First-principles data

* GeBi3SbS7 (space group P3m1), -1% (0001) biaxial strain: LDA volume 22.9 Å³/atom
* Al3PAs2 (space group P3m1), -1.2% (0001) biaxial strain: PBEsol static permittivity 11.1
* In4SeS3 (space group P3m1): PBE+D3(BJ) (remark: without LO-TO splitting) top optical phonon 281 cm-1
* Zr-Ti-Pd-Sn compound ZrTiPd2Sn2 (space group P-4m2), at 2 GPa: GW (G0W0 from PBE) calculated smallest direct gap 0.598 eV
* lithium hydrosulfide (LiHS) (space group Pmc21): PBE+D3(BJ) mean electron mass 0.52 m_e
* FeNi3B3 (iron nickel boride) (space group Cc), +1.6% (001) biaxial strain: PBE lattice constant a 6.475 Å, lattice constant b 4.994 Å, lattice constant c 7.692 Å, density 7.219 g/cm³, mean distance to the nearest neighbour 1.986 Å, shortest distance from Fe to its first shell of neighbours 2.029 Å
* Ga5P3Sb2 (space group R3m): SCAN volume 23.5 Å³/atom
* FeSbAs (space group Pmn21): PET-OMAD-S (machine-learned potential) (remark: without LO-TO splitting) top optical phonon 309 cm-1
* ZrTa (space group P-3m1): PBE density of states within about 0.2 eV of the Fermi level 1.643 states/eV per atom, mean Fermi velocity 2.707 10⁵ m/s
* Mn2Sb2Te5 (space group P-3m1), +1.5% axial strain in the [11-20] direction: PBE+D3(BJ) net moment 1.08 μB/atom
* VSiC2 (space group P3m1): PET-MAD-S 1.6 (machine-learned potential) (remark: without LO-TO splitting) top optical phonon 842 cm-1
* corundum-type titanium(III) oxide (space group R-3c), +1% axial strain in the [11-20] direction: GFN1-xTB (tight binding) density of states within about 0.2 eV of the Fermi level 1.805 states/eV per atom, energy relative to the unstrained cell 0.547 meV/atom, uniaxial stress, positive in tension 1.680 GPa